DFT results

HSE06 on r²SCAN geometries predicts that an O atom (neighbours Zn at 1.96 Å (which has 4 O), Zn at 1.96 Å (4 O), Zn at 1.98 Å (3 O), In at 2.16 Å (6 O); 3.08 Å from the defect) at an O vacancy with one H 4.0 Å away (charge 0; as H on metal; the missing O was bonded to 4 Zn; the metals nearest to the vacant site are Zn at 1.7 Å, Zn at 1.9 Å, Zn at 2.0 Å, In at 2.5 Å and Zn at 3.2 Å) in a-In–Ga–Zn–O with cation ratio In:Ga:Zn = 5:1:6 (remark: not checked against measurements; a learned potential made the glass; it may ionize in a larger cell; this form is never the stable one in HSE06) has a ¹⁷O isotropic hyperfine coupling constant of -38.3 MHz, a smallest-magnitude ¹⁷O A-tensor principal component of -30.7 MHz, a principal value of A(¹⁷O) with the second-largest magnitude of -31.0 MHz and a principal ¹⁷O hyperfine coupling constant of largest magnitude of -53.3 MHz.
PBEsol gives the band of the Si-N stretch of NH2 bonded to Si (mixed with the motion of the slab's own bonds; one mode per cell) at the reacting site after the step N-HfCl2(NH2)* + NH3 → N-HfCl(NH2)2* + HCl (earlier: HfCl4 binds at N-H and loses Cl as HCl, then NH3 replaces the grafted group's Cl with NH2, releasing HCl) on NH₂/NH-terminated β-Si₃N₄(0001) (6.0 NH₂ nm⁻², 6.0 NH nm⁻²) (slab model with a cell area of 1.5 nm²) (remark: not checked against measurements; the product may have lower forms; less sure, as it couples to atoms that were held; rough, from few k-points) an IR band intensity per simulation cell (sum over both field directions parallel to the surface) of 44 km/mol.
HISS gives a Si dangling bond (backed by two Si and one Ge, a centre of the Pb family) with added Cl near the interface of SiO₂/Si₀.₇₅Ge₀.₂₅(001) strained to Si (within Si₀.₇₅Ge₀.₂₅, 0.9 Å from interface no. 1) (remark: one site in one model; the site was built around H, so may be tight; a lower structure may be missing; not checked against measurements) a passivation reaction energy relative to Cl₂ molecules, with the Fermi level at Si₀.₇₅Ge₀.₂₅ midgap (negative if exothermic) of -2.66 eV and a reaction energy for defect + HCl → passivated defect + 1/2 H₂ (negative if exothermic), Fermi level at midgap of Si₀.₇₅Ge₀.₂₅ of -1.64 eV.
harmonic transition-state theory on RPBE//rev-vdW-DF2 predicts that BH₃* → BH₂* + H* on Ir(211) precovered with 1.6 hfac nm⁻² (1.82 nm² cell, hfac: hexafluoroacetylacetonate) (remark: an adsorbed state may be short-lived; no saddle, as the path falls straight to the products; may be too fast, as any rise to the separated fragments isn't counted; a reactant or product has no intact minimum; further bonds break past the saddle) has a log10 of the reverse rate constant in s⁻¹ at 300 °C, per site at unit coverages of 10.5.